Simulation summary

| Formula | Case | Functional | Remark | Result |
|---|---|---|---|---|
| gas-phase reaction SiH3(tBu) → SiH4 + Me2C=CH2 | - | PBE0-D3(BJ) | not checked against measurements | activation enthalpy at 298 K (one step) 344.7 kJ/mol; activation entropy at 298 K and 1 bar (one step) 3 J/(mol K) |
| the gas-phase insertion WH2Cp2 + SiCl2 → WH(SiHCl2)Cp2 | - | PBE0-D3(BJ)//ωB97X-D3(BJ) | the same calculation in ωB97M-V missed its lab check on activation energies | activation enthalpy at 298 K (from separated reactants, singlet path) 11.0 kJ/mol |
| abstraction reaction TaF$_{5}$ + H → TaF$_{4}$ + HF in the gas phase | - | ωB97M-V//ωB97X-D3(BJ) | this method missed its lab check on activation energies; strong spin-orbit coupling is left out | activation enthalpy at 298 K (from separated reactants, doublet path) 71.2 kJ/mol |
| gas-phase reaction ZnH(SH) → Zn + H2S | - | PBE0-D3(BJ) | not checked against measurements | activation enthalpy at 298 K (one step) 259.3 kJ/mol; activation entropy at 298 K and 1 bar (one step) 10 J/(mol K) |
| the gas-phase reaction MoOF4 + SiH(OSiH3)3 → MoH(OSi(OSiH3)3)F4 | second reactant: a molecular model of a hydride; surface modeled: silica | PW6B95-D3(BJ)//ωB97X-D3(BJ) | not checked against measurements | activation enthalpy at 298 K (from separated reactants, singlet path) 110.5 kJ/mol |
| gas-phase reaction PH2(NMe2) → PH + HNMe2 | - | r2SCAN-D4//PBE0-D3(BJ) | not checked against measurements; the saddle lies below the separated products; the products need a change of spin | activation enthalpy at 298 K (one step) 199.3 kJ/mol |
| gas-phase silylation reaction CuI + SiH$_{4}$ → Cu(SiH$_{3}$) + HI | - | CCSD(T)//ωB97X-D3(BJ) | not checked against measurements; the saddle lies below the separated products; its basis overbinds saddles with such heavy atoms, so the barrier is probably too low | activation enthalpy at 298 K (from separated reactants, singlet path) 68.3 kJ/mol |
| gas-phase reaction GaH2(nPr) → GaH3 + propene | - | PBE0-D3(BJ) | the same calculation in ωB97M-V missed its lab check | activation enthalpy at 298 K (one step) 117.6 kJ/mol; activation entropy at 298 K and 1 bar (one step) -18 J/(mol K) |
| gas-phase reaction ZnH(NHtBu) → ZnH(NH2) + Me2C=CH2 | - | CCSD(T)//PBE0-D3(BJ) | not checked against measurements | activation enthalpy at 298 K (one step) 273.9 kJ/mol |
| gas-phase reaction SnMe3(tBu) → SnHMe3 + Me2C=CH2 | - | PBE0-D3(BJ) | not checked against measurements | activation enthalpy at 298 K (one step) 321.3 kJ/mol; activation entropy at 298 K and 1 bar (one step) 7 J/(mol K) |
| gas-phase reaction AlMe3 + H2O → AlMe2(OH) + CH4 | - | r2SCAN-D4//PBE0-D3(BJ) | not checked against measurements; the reactants first form a complex; the barrier from the reactants' complex may be much higher | activation enthalpy at 298 K (one step, from separated reactants) -31.8 kJ/mol |
| gas-phase reaction Al(Me-amd)Cl2 → Al(CH3)Cl2 + CH3NCNCH3 | Me-amd: N,N'-dimethylacetamidinate | optB88-vdW//PBE0-D3(BJ) | the same calculation in ωB97M-V missed its lab check on main-group barriers; the saddle lies below the separated products; a bond opens before this saddle, over an unknown barrier | activation enthalpy at 298 K (one step) 226.6 kJ/mol |